r²SCAN predicts that BaFSbZn [P4/nmm] has a net magnetization of 0.00 μB/atom.
r2SCAN+rVV10 gives AgCs$_2$Pd$_2$ [R$\bar{3}$m] (remark: the magnetic order is undecided) a net magnetization of 0.05 μB/atom.
r2SCANh gives AsBa$_8$Bi$_7$Ca$_8$La$_8$O$_{48}$ [C2/m] a net magnetization of 0.00 μB/atom.
rev-vdW-DF2 gives Ge$_2$Te$_3$ [R$\bar{3}$m] a net magnetization of 0.00 μB/atom.
r²SCAN predicts that AsCoHf$_2$ [P2$_1$/m] has a net magnetization of 0.00 μB/atom.
r2SCAN+U predicts that Ba$_3$Cr$_4$HoO$_{32}$P$_8$ [C2] (remark: 4f moments left out; the magnetic order is undecided) has a net magnetization of 0.19 μB/atom.
r²SCAN gives K$_2$Pd$_3$S$_4$ [Fddd] a net magnetization of 0.00 μB/atom.
r²SCAN gives Ni$_2$Sc$_7$Te$_2$ [Imm2] (remark: the magnetic order is undecided) a net magnetization of 0.06 μB/atom.
HSE06+D3 predicts that Cl$_9$Cs$_3$Hg$_2$Mn [R$\bar{3}$m] has a net magnetization of 0.00 μB/atom.
r2SCAN+U+rVV10 predicts that Magnéli phase O$_9$V$_5$ has a net magnetization of 0.50 μB/atom.
r²SCAN gives Ag2Zn3 [C2/m] a net magnetization of 0.00 μB/atom.
r2SCAN+rVV10 predicts that CoNbTe2 [P21/c] has a net magnetization of 0.00 μB/atom.
r²SCAN gives Co$_3$Ga$_4$Li [Pmmm] a net magnetization of 0.00 μB/atom.
r²SCAN predicts that Ge$_4$Ni$_6$Sc [P$\bar{6}$m2] has a net magnetization of 0.00 μB/atom.
r²SCAN gives Ir$_2$PbSn$_2$ [P6$_3$/mmc] a net magnetization of 0.00 μB/atom.
r2SCAN+rVV10 predicts that Cu$_{16}$Hg$_7$IrS$_8$Si$_8$Te$_{24}$ [Cm] has a net magnetization of 0.00 μB/atom.